Computed values

Task: estimate the r2SCAN result for interstitial Li at the Si core of the basal 90° Shockley partial in SiC (P63mc) (4H polytype, Burgers vector 1/3⟨1-100⟩, line along ⟨11-20⟩, glide plane (0001), core structure: glide set, with the double-period reconstruction, one defect per 12.3 Å of line) (remark: this method missed its lab check in Si).
Answer: defect–dislocation interaction energy, attraction counted as positive, Fermi energy 0.48 eV above the valence band edge 0.55 eV and defect–dislocation interaction energy, attraction counted as positive, Fermi energy 2.4 eV above the valence band edge 0.55 eV

Task: estimate the HSE06 on r2SCAN geometries result for Cu on Ga's site at the Ga core of the perfect 60° dislocation in GaAs (F-43m) (Burgers vector 1/2⟨110⟩, line along ⟨110⟩, glide plane (111), core structure: glide set, with a 5/7 ring and a single period, one defect per 16.0 Å of line) (remark: the same calculation in r2SCAN missed its lab check in Si).
Answer: segregation energy from the bulk (charge state -2) to the dislocation core (charge state 0), Fermi level at mid-gap, sign chosen so that positive means attraction 0.82 eV, Eb to the dislocation (q = 0, Eb > 0 attractive) 1.58 eV and Eb to the dislocation (q = -2, Eb > 0 attractive) 0.75 eV

Q: What does r2SCAN give for Mg on Si's site at the perfect screw dislocation in Si (Fd-3m) (Burgers vector 1/2⟨110⟩, line along ⟨110⟩, core structure: glide set, reconstructed with a double period, one defect per 15.4 Å of line) (remark: this method missed its lab check)?
A: The segregation energy from the bulk (charge state -1) to the dislocation core (charge state 0), Fermi level at mid-gap, sign chosen so that positive means attraction is 1.29 eV, the Eb to the dislocation (q = 0, Eb > 0 attractive) is 1.41 eV and the Eb to the dislocation (q = -1, Eb > 0 attractive) is 1.19 eV.